{"formula": "tetragonal AlCo₈(110)", "sg": "#139", "case": "10.5 Å film", "xc": "BLYP", "remark": "doubtful: it includes the strain energy of another functional's geometry", "surface energy σ [J m⁻²]": 2.33}
{"formula": "orthorhombic AgLa₂Mg₄Pt", "sg": "#38", "xc": "r2SCAN+SOC", "remark": "doubtful: it includes the strain energy of another functional's geometry", "enthalpy of formation [eV/atom]": -0.48}
{"formula": "hexagonal Hf₂Si (dihafnium silicide)", "sg": "#189", "case": "(101̄0)-oriented surface, 6.3 Å film", "xc": "r2SCAN", "average nearest-neighbour interatomic distance [angstrom]": 2.714, "distance between the top and bottom atomic planes of the slab [angstrom]": 4.699, "minimum distance between any two atoms [angstrom]": 2.653}
{"formula": "trigonal Hf₂S₃Se", "sg": "#164", "case": "freestanding sheet, 1 layer", "xc": "HSE06+D3", "cleaving energy [J m⁻²]": 0.24}
{"formula": "Nb2WMo", "sg": "F-43m", "xc": "PBEsol", "electronic density of states near the Fermi level (within about 0.4 eV) [states/eV per atom]": 0.640}
{"formula": "stannite copper cadmium tin sulfide", "xc": "HSE06", "remark": "doubtful", "computed largest Eg near the Fermi energy [eV]": 1.050, "measured": "band gap = 1.29 eV (stannite, direct)"}
{"formula": "monoclinic CrSe₄Te", "sg": "#10", "xc": "r2SCAN+rVV10", "computed bandgap [eV]": 0.00}
{"formula": "monoclinic Cd₅MgTe₆(010)", "sg": "#8", "case": "20.6 Å film", "xc": "vdW-DF2", "remark": "doubtful: it includes the strain energy of another functional's geometry", "surface energy σ [J m⁻²]": 0.27}
{"formula": "monoclinic RbLiMoO₄ (rubidium lithium molybdate)", "sg": "#9", "xc": "GW (G₀W₀@r2SCAN)", "computed largest Eg near the Fermi energy [eV]": 7.015, "computed E_LUMO − E_HOMO [eV]": 7.015}
{"formula": "Ag3CuIn", "sg": "Pnma", "case": "(100) surface, 13.9 Å film", "xc": "HSE12", "remark": "doubtful: it includes the strain energy of another functional's geometry", "surface energy σ [J m⁻²]": 1.06}
{"formula": "monoclinic Mo₂SSe₂Te", "sg": "#8", "case": "freestanding sheet, 2 layers", "xc": "rVV10", "remark": "doubtful", "EA [eV]": 4.27}
{"formula": "tetragonal NNbVZr", "sg": "#99", "xc": "PBEsol", "volume per atom [A^3/atom]": 13.9}
{"formula": "orthorhombic Mo₂NbW₃(110)", "sg": "#74", "case": "8.1 Å film", "xc": "HSE06", "computed bandgap [eV]": 0.00}
{"formula": "orthorhombic C₂LiN₂Na", "sg": "#26", "xc": "PBEsol", "enthalpy of formation [eV/atom]": -0.16}
{"formula": "tetragonal Ge₄VW(101)", "sg": "#123", "case": "9.1 Å film", "xc": "rev-vdW-DF2", "WF [eV]": 4.93}
{"formula": "orthorhombic MoV₆W₅(001)", "sg": "#71", "case": "12.9 Å film", "xc": "r2SCAN+SOC", "electronic density of states near the Fermi level (within about 0.2 eV) [states/eV per atom]": 0.873}